First-principles data

* CsCl-type RuSi in Pm-3m: r2SCAN+rVV10 density of states within about 0.4 eV of the Fermi level 0.146 states/eV per atom
* Co1 Ta2 in I4/mcm, no. 140, substitutional lead on the cobalt site (Pb(Co)), 1 out of 8: vdW-DF-cx density of states within about 0.4 eV of the Fermi level 0.950 states/eV per atom
* C6 Ge1 Si5 in Cm, no. 8, substitutional aluminum on the silicon site (Al(Si)) (site 4 of 5), 6.67% Al substitution: HSE06+D3(BJ) density of states within about 0.4 eV of the Fermi level 0.051 states/eV per atom
* Nb3Te4 in P63/m: r2SCAN density of states within about 0.4 eV of the Fermi level 0.406 states/eV per atom
* Ge12 Pt4 Sr1 in Im-3, no. 204: r2SCAN+SOC density of states within about 0.4 eV of the Fermi level 0.469 states/eV per atom
* Ta2AlC MAX phase, substitutional indium on the tantalum site (In(Ta)), 1 out of 16: r2SCAN+SOC density of states within about 0.4 eV of the Fermi level 0.282 states/eV per atom
* Mg5Ag4Cu in P4/mmm: PBEsol (remark: doubtful) density of states within about 0.4 eV of the Fermi level 0.269 states/eV per atom
* Bi1 Nb3 in Pm-3n, no. 223: LDA density of states within about 0.4 eV of the Fermi level 0.700 states/eV per atom
* Hf6NbC7 in R-3m, neutral O interstitial, 42-atom cell: PBEsol density of states within about 0.4 eV of the Fermi level 0.205 states/eV per atom
* anti-CdI2-type Ti2O, substitutional gold on the titanium site (Au(Ti)), 25% Au substitution: HSE06 density of states within about 0.4 eV of the Fermi level 0.421 states/eV per atom
* Ge5Si3C6 in P1, neutral Si-on-C antisite (site 4 of 6), 28-atom cell: PBEsol density of states within about 0.4 eV of the Fermi level 0.123 states/eV per atom
* Mg1 Sc2 Zn1 in P4mm, no. 99, substitutional gallium on the zinc site (Ga(Zn)), 1 out of 8: OFR2 density of states within about 0.4 eV of the Fermi level 0.929 states/eV per atom
* Na2CoSe2 in Ibam, Au substituting for Co, 1 in 6: PBEsol (remark: not the ground state) density of states within about 0.4 eV of the Fermi level 0.631 states/eV per atom, spin polarisation near the Fermi level -45.89 %, net spin moment of the cell 15.35 μB, largest spin moment on one atom 2.155 μB
* Ga3 Rh4 Sc1 in Pmmm, no. 47, neutral carbon in an interstitial position (C(i)), 32-atom supercell: HSE06 density of states within about 0.4 eV of the Fermi level 0.234 states/eV per atom
* Ru1 Ta1 Ti1 W1 in P4mm, no. 99, neutral tungsten vacancy (V(W)), 32-atom supercell: vdW-DF3-opt2 density of states within about 0.4 eV of the Fermi level 0.691 states/eV per atom
* Al4 La1 Pd2 Ru1 in R-3m, no. 166, neutral aluminum interstitial (Al(i)), 32-atom supercell: HSE06 density of states within about 0.4 eV of the Fermi level 0.335 states/eV per atom
* Mo1 Sn1 W1 in I4/mmm, no. 139, substitutional niobium on the molybdenum site (Nb(Mo)), 1 out of 10: r2SCAN+SOC density of states within about 0.4 eV of the Fermi level 0.369 states/eV per atom
* Au1 In2 La3 Mg1 Pt2 in Amm2, no. 38, substitutional silver on the indium site (Ag(In)), 1 out of 8: PBEsol density of states within about 0.4 eV of the Fermi level 0.637 states/eV per atom
* C1 Sc5 Se4 in I4/m, no. 87: r2SCAN+rVV10 density of states within about 0.4 eV of the Fermi level 0.458 states/eV per atom
* BaSi2 in P6/mmm, Ca substituting for Ba, 1 in 12: N12 density of states within about 0.4 eV of the Fermi level 0.475 states/eV per atom
* Al1 Co2 Si2 in P-3m1, no. 164, substitutional molybdenum on the cobalt site (Mo(Co)), 16.7% Mo substitution: WC density of states within about 0.4 eV of the Fermi level 0.526 states/eV per atom
* Al2 Ga2 La1 Y1 in P-3m1, no. 164, neutral lanthanum interstitial (La(i)), 24-atom supercell: OFR2 density of states within about 0.4 eV of the Fermi level 0.416 states/eV per atom
* A15 Nb3Ge in Pm-3n, no. 223, substitutional gold on the germanium site (Au(Ge)), 1 out of 8: MGGAC density of states within about 0.4 eV of the Fermi level 0.997 states/eV per atom
* Ta3W2Mo4 in P-3m1, Mn substituting for Ta (14-fold site), 1 in 12: r2SCAN density of states within about 0.4 eV of the Fermi level 0.458 states/eV per atom